Calculated properties

Crystal & System & Method & Remark & Energy relative to the wurtzite phase [meV per formula unit] \\
\hline
zinc blende ZnO with Na on 4.17% of the cation sites and Al on 4.17% of the cation sites & stress-free, one quasi-random Zn44Na2Al2O48 cell & HSE06 on r²SCAN+rVV10 geometries & not checked against measurements & 32.9 \\
layered hexagonal phase of AlN with a dysprosium cation fraction of 25%, constrained to stay flat & stress-free, one quasi-random Al36Dy12N48 cell & r2SCAN meta-GGA & not checked against measurements & 258.5 \\
sphalerite-type GaN with Be and Zr occupying 8.33% and 8.33% of the cation sublattice, respectively & stress-free, one quasi-random Ga40Be4Zr4N48 cell & DFT-LDA & not checked against measurements & 5.3 \\
cubic rocksalt (B1) AlN with beryllium and titanium substituting 16.7% and 16.7% of the cations, respectively & stress-free, one quasi-random Al32Be8Ti8N48 cell & DFT (PBEsol) & the same calculation in r2SCAN+rVV10 missed its lab check & 141.3 \\
sphalerite-type GaN with Mg and Mo occupying 6.25% and 2.08% of the cation sublattice, respectively & stress-free, one quasi-random Ga44Mg3MoN48 cell & DFT-LDA & not checked against measurements & 5.3 \\
sphalerite-type GaN with Mg and W occupying 12.5% and 4.17% of the cation sublattice, respectively & stress-free, one quasi-random Ga40Mg6W2N48 cell & r²SCAN+rVV10 & not checked against measurements & 17.8 \\
layered hexagonal (held flat) ZnO with Ge on 4.17% of the cation sites and compensating vacancies on 4.17% of the cation sites & stress-free, one quasi-random Zn44Ge2O48 cell & r²SCAN+rVV10 & not checked against measurements & 79.3 \\
calcium-doped zinc blende ZnS, 4.17 at.% on the cation sublattice & stress-free, one quasi-random Zn46Ca2S48 cell & DFT-LDA & not checked against measurements & -4.3 \\